Computed values

amorphous Si3N4 (NH2: 4.3 nm⁻², NH: 4.3 nm⁻²), surface N atom (bonded to 2 Si, and to Si of the adsorbate; 1.0 Å below the adsorbate-free surface's top heavy atom) beside the adsorbed product of the step N-H* + SiMe3(NMe2) → N-SiMe3* + HNMe2, adsorbed at an areal density of 0.86/nm² / r2SCAN+rVV10 (remark: one small patch, and a learned potential made the glass; the surface is metastable, as it has a lower form; the product may have lower forms) / shortest N–Si bond length: 1.74 Å / length of the longest nitrogen–silicon bond: 1.76 Å / N(surface)-Si(adsorbate) bond distance: 1.72 Å
clean (-111) face of ZrO2 in the monoclinic phase, surface Zr atom (bonded to H and 6 O; 0.8 Å below the adsorbate-free surface's top heavy atom) beside reacted SiH4 (split into SiH3 (on O) and H (on Zr)), adsorbed at an areal density of 0.75/nm² / r2SCAN on r2SCAN+rVV10 geometries (remark: other products may be lower) / ground-state QTAIM charge of Zr: 2.55 e / atoms-in-molecules (AIM) charge on Zr with the core vacancy present and its charge counted: 2.55 e
Zr(CH2)(CH3)* dissociation to Zr(CH3)* and CH2* on the Si termination of ZrSi2(021) (c < a < b setting) / optB88-vdW//rev-vdW-DF2 (remark: the same calculation in rev-vdW-DF2 missed its lab check; the barrier may be too low, as DFT didn't follow the whole path) / transition-state energy relative to the adsorbed reactant: 1.12 eV
TiSi (Pnma), C migration by the interstitial mechanism, at the highest saddle for diffusion along [010], C next to 2 Ti and 2 Si / DFT-r2SCAN / ħω of C (softer of two modes perpendicular to the path, fixed host): 65 meV / vibrational quantum of C for the higher of two modes orthogonal to the reaction coordinate (rigid host): 112 meV
polar o-HfO2 with 6.25% of the cations replaced by Sc and 1.56% of the O sites left vacant as compensation, (001) film under -3% biaxial strain, one quasirandom Hf30Sc2O63 supercell, lowest of the unconstrained polarization-reversal paths found, 32 f.u. reversed / HSE06 on r2SCAN+rVV10 geometries / theoretical electronic band gap (at the transition state): 5.15 eV
amorphous In-Ga-Zn oxide (In:Ga:Zn = 1:1:2), O atom (neighbours Ga at 1.91 Å (which has 5 O), Zn at 2.08 Å (4 O), Zn at 2.09 Å (4 O), In at 2.21 Å (6 O); 2.25 Å from the defect) at an O vacancy (charge +2; the missing O was bonded to 1 In, 1 Ga and 2 Zn; nearest metals Zn at 1.7 Å, In at 2.3 Å, Ga at 2.5 Å, Zn at 3.1 Å and Zn at 3.3 Å), 1 eV broadening, energy scale calibrated to ZnO's measured peak / r2SCAN with a full core hole (remark: such values missed their lab check; a learned potential made the glass; includes a lasting rearrangement of the glass) / X-ray absorption onset E_onset at the O K edge (0.25 Mb criterion): 532.05 eV / center of mass of the O K-edge XAS spectrum between 528 and 548 eV: 538.53 eV / 1st peak energy in O K-XANES (of 3 peaks): 533.6 eV / O K-edge XAS peak position (peak 2 of 3): 536.4 eV / O K-edge XANES peak position (peak 3 of 3): 543.0 eV
hydroxylated α-Al2O3(0001), with 15.3 bridging OH per nm², ordered monolayer of the silanetriol C10H7F17O3Si (O-H* + R-Si(OH)3 → O-Si(OH)2R* + H2O, R = 1H,1H,2H,2H-perfluorodecyl), 3.41 molecules per nm², 2 per cell / optB88-vdW on rev-vdW-DF2 geometries (remark: not checked against measurements; the silanes aren't cross-linked) / ΔE_rxn per molecule (vs uncoated surface + gas, negative if favourable): -1.57 eV
zinc-blende indium phosphide, silicon interstitial / DD-RSH-CAM (remark: the guest may have taken a host atom's site) / r_min(Si–P), charge state q = +4: 2.28 Å / r_min(Si–P), charge state q = 0: 2.27 Å
reaction Ru(EtCp)(dmpd)* → Ru(CH3C(CH)CHC(CH2)CH3)(EtCp)* + H* on Ru(0001) precovered with 7.5 O per nm², 1.59 nm² cell, dmpd: 2,4-dimethylpentadienyl / harmonic transition-state theory on r2SCAN+rVV10//rev-vdW-DF2 (remark: the same calculation in rev-vdW-DF2 missed its lab check on clean surfaces' barriers; any barrier to entering the layer is left out; may be too fast, as any rise to the separated fragments isn't counted) / base-10 logarithm of the reaction probability per incident gas molecule at 300 °C, if not blocked by the layer: 0.0
hydrolytic cleavage of the Ge-Ge bond of GeH(GeH3)2-GeH3 in liquid water (cluster model for Ge), direct pathway with no adduct intermediate, in pure water, 3 extra water molecules treated explicitly / ωB97M-V/SMD//B3LYP-D4 (remark: this method missed its lab check) / electronic energy of the pre-reaction complex with respect to the separated reactants: -25.6 kJ mol⁻¹ / electronic energy of the first intermediate relative to the separated reactants (with the bond broken and a new group on the center): 124.8 kJ/mol / electronic energy change from the isolated reactants to transition state 2 (hydrogen transfer): 127.1 kJ mol⁻¹ / electronic energy of IM2 (bond cleaved, new group attached to the centre) with respect to the isolated reactants: 121.0 kJ mol⁻¹ / electronic energy of TS3 (H transfer) relative to the separated reactants: 122.3 kJ mol⁻¹ / electronic energy change from the isolated reactants to the product complex: 3.3 kJ mol⁻¹
gas-phase reaction InH2(NiPr2) → InH2(NHiPr) + propene / PBE0-D3(BJ) (remark: not checked against measurements) / enthalpy of activation at 298 K (one step): 253.4 kJ mol⁻¹ / Δ‡S (one step, 298 K, 1 bar): 6 J/(mol K)
(101) face of alpha-cristobalite SiO2 carrying 4.9 hydroxyls per square nanometre as single silanols, Cl atom (in Cl3Hf; bonded to Hf; accepting an H bond from O; one of 3 alike) of the adsorbed product of the step O-H* + HfCl4 → O-HfCl3* + HCl, adsorbed at an areal density of 0.61/nm² / r2SCAN on r2SCAN+rVV10 geometries (remark: the product may have lower forms) / ground-state QTAIM charge of Cl: -0.63 e / atoms-in-molecules (AIM) charge on Cl with the core vacancy present and its charge counted: 0.09 e / number of electrons gained by the adsorbate on core-hole formation from Bader analysis, which overestimates the charge transfer: 0.16 / highest minus lowest initial-state Cl 2p3/2 core-level shift (CLS) among like atoms: 0.40 eV
the gas-phase dissociation Rh(Me-amd)(cod)⁻ → Rh(Me-amd)⁻ + cod, Me-amd: N,N'-dimethylacetamidinato, cod: 1,5-cyclooctadiene / ωB97M-V//ωB97X-D3(BJ) (remark: not checked against measurements; a ground state's spin is unsure; the ion is at best metastable) / E_diss at 0 K: 2.97 eV
aqueous oxidation of the Si-Si bond of SiH(OSiH3)2-SiH3 (a cluster model of silicon's native oxide) by HO2⁻, multistep oxidation in 1 M etchant with 3 extra explicit solvent waters / ωB97M-V/C-PCM//B3LYP-D4 (remark: this method missed its lab check; no saddle was found, so a constrained structure stands in for it; in ωB97M-V/SMD it lies below a neighboring minimum, so is no barrier from that side) / activation free energy from the separated reactants to the first transition state (Si–O bond formation) at 25 °C: 20.4 kJ mol⁻¹
otherwise H-terminated Si(001)-(2×1) with nonrebonded SB steps, reaction SiH3CH3(g) → SiH2CH3* + H* (dissociative adsorption) at two neighbouring atoms of a step's edge (bare Si and bare Si), A = 4.73 nm² per surface cell / rev-vdW-DF2//r2SCAN+rVV10 (remark: not checked against measurements) / E_ads before reaction (negative = bound): -0.47 eV / energy of reaction, from isolated reactants to product: -2.38 eV
amorphous InGaZnO4 cooled from the melt at 270 K/ps, O atom (bonded to 1 In and 2 Ga at 1.82 to 2.25 Å), sample 2, generated by quenching, no defect introduced / LAK on r2SCAN geometries (remark: such values missed their lab check; a learned potential made the glass) / ¹⁷O quadrupolar coupling constant C_Q: 4.24 MHz
wurtzite Al0.75Sc0.25N co-doped with Ca on 4.17% of cation sites and O on 4.17% of anion sites, fully relaxed, single Al34Sc12Ca2N46O2 SQS / r2SCAN+rVV10 / ε⊥(0) relative to c at fixed strain: 9.15 / static dielectric tensor component ε33 at fixed strain: 12.42
bare TiN(100), reaction [C5H4N]* + MoCl5 → Cl* + [C5H4N]MoCl4* at a full inhibitor layer of pyridine (bound by pyridine → C5H4N* + ½ H2; 4.5 per nm²), less one molecule per cell,, 1.78 nm² cell, gas at 10 Pa / transition-state theory on rev-vdW-DF2//r2SCAN+rVV10 (remark: not checked against measurements; with estimated vibrations) / log₁₀ of the forward reaction rate per surface site (s⁻¹) at 400 °C, back reaction ignored: 4.0
Si(CH3)3–OSiH3 + H3O⁺(aq) (Si–O acid hydrolysis, low-k OSG cluster model), microsolvated by 3 additional H2O, c(etchant) = 1 mol/L, direct path without an adduct / PBE0-D3(BJ)/SMD//B3LYP-D4 (remark: this method missed its lab check; probably too high, as the hydronium must stay beside the bond) / ΔG‡ at 25 °C (maximum rise in G from the reactants or any prior minimum): 98.8 kJ mol⁻¹ / log10 of the Eyring rate constant per bond (s⁻¹) at 25 °C and 1 M etchant: -4.5
two-atom system of uncharged Br and In in free space, lowest-energy state found, with respect to the isolated atoms / scalar-relativistic Hartree-Fock (remark: not checked against measurements) / interaction energy ΔE_int at 1.3 Å: 55.62 eV / interaction energy ΔE_int at 1.4 Å: 36.93 eV / interaction energy ΔE_int at 1.5 Å: 24.20 eV / interaction energy ΔE_int at 1.6 Å: 15.39 eV / interaction energy ΔE_int at 1.8 Å: 5.021 eV / interaction energy ΔE_int at 2 Å: 0.122 eV
gas-phase reaction Ru(EtCp)2 + H2O → Ru(EtCp)(OH) + EtCpH / PBE0-D3(BJ) / modulus of the imaginary harmonic frequency of the transition structure: 1107 cm-1 / interatomic distance between oxygen and hydrogen in the transition state, for the bond that breaks: 1.309 Å / interatomic distance between ruthenium and carbon in the transition state, for the bond that breaks: 2.908 Å / forming C-H bond length in the transition state: 1.293 Å / forming Ru-O bond length in the transition state: 2.114 Å
an O vacancy with added H near the interface of amorphous HfO2 on amorphous InGa3Zn2O8, 1.0 Å into the amorphous HfO2 from interface 1 / HISS (remark: one site in one model; includes a wider rearrangement of the stack; a lower structure may be missing; the passivant doesn't stay bonded at the defect; not checked against measurements) / ΔE_pass relative to H2 molecules, EF at mid-gap of a-InGa3Zn2O8 (negative = exothermic): -1.79 eV
loss of one F atom from adsorbed PF2 to the Rh(211) surface, leaving PF* and F* / r2SCAN+rVV10//rev-vdW-DF2 (remark: the same calculation in rev-vdW-DF2 missed its lab check; the slab's lower magnetic state isn't used) / transition-state energy relative to the adsorbed reactant: 0.29 eV
cuprous oxide (Cu2O) (Pn-3m), nitrogen–nitrogen defect pair (N_O–N_O), charge -1, D2d symmetry, local vibrational mode: the highest of 3, 2-fold degenerate / DFT-r2SCAN / proportion of the vibrational mode's kinetic energy carried by the other atom of the defect's N pair: 0.70 / mode kinetic energy fraction on one of the two defect N atoms: 0.09 / kinetic energy fraction of the mode localised on the largest contributor of the 3 Cu neighbours at 1.80 Å from the defect N: 0.05 / fraction of the mode's kinetic energy on a Cu atom 1.80 Å from the defect's N atom (2nd largest fraction among 3 such atoms): 0.05 / 3rd largest fractional contribution to the mode kinetic energy among the 3 Cu neighbors 1.80 Å away from the N of the defect: 0.04